First-principles data

crystal & symmetry & case & theory & remark & result & measured \\
\hline
ZnAg2Br2I2 & P1, triclinic & - & DFT (r2SCAN) & - & speed of sound (shear waves, polycrystal) 1.069 km s⁻¹; Debye temperature from elastic constants 111.6 K & - \\
Mg2Ge2P3As & Pm, monoclinic & P1-ordered, unlike-pair fraction 58% & DFT (r2SCAN) & - & formation energy per atom -0.31 eV per atom & - \\
Ga4Se3S & Cm, monoclinic & under +0.75% shear between [010] and [100] & MACE-MPA-0+D3(BJ) (machine-learned potential) & - & elastic strain energy 0.050 meV/atom; tangential stress 0.087 GPa & - \\
IrPtRh4Ni2Al8 & Imm2 & -3% uniaxial strain along [001] & MACE-MPA-0 (machine-learned potential) & - & atomic volume 13.3 Å^3/atom & - \\
AlScO3 & R-3c, rhombohedral & - & WC & - & calculated band-gap energy 3.99 eV & - \\
C6Br6 & P21/c, monoclinic & - & r2SCAN+D3(BJ) & - & hole effective mass mh* harmonically averaged over directions 2.071 m₀ & - \\
FeNiAl2 & P4/mmm & - & EAM (force field) & without LO-TO splitting & maximum zone-center phonon frequency (no LO-TO splitting) 277 cm-1 & - \\
Sn2Ga2AgLiSe8 & Imm2, orthorhombic & - & PET-OMAD-S (machine-learned potential) & - & bulk modulus 54 GPa & - \\
NiAs-type MgS & - & - & r2SCAN+rVV10 & doubtful: it includes the strain energy of another functional's geometry & formation energy per atom -1.71 eV per atom & MgS (Fm-3m): formation enthalpy -346 kJ/mol (298.15 K) \\
Lu2YAlO6 & R-3 & - & MS2 & doubtful & hole effective mass mh* harmonically averaged over directions 2.042 m₀ & - \\
MoW2Se6 & P-6m2, hexagonal & +0.75% (0001) biaxial strain & HSE06+D3 & - & calculated band-gap energy 1.50 eV & - \\
C15 W2Zr & - & - & PET-OMAD-S (machine-learned potential) & - & GH 72.58 GPa; E_Hill 195.1 GPa; second-order elastic constant C11 292.1 GPa; second-order elastic constant C12 167.2 GPa; second-order elastic constant C44 80.25 GPa; Poisson's ratio νH in the Hill approximation 0.344 & - \\